Q: What does r2SCAN give for Cl substituting for Cu at the (211) twin boundary in θ-CuAl2 (1.36 solute atoms per nm²) (remark: not checked against measurements; may include another fault beside the boundary)?
A: The most-stable-site segregation energy, bulk CuAl2 same-site reference, negative when bound is -1.10 eV.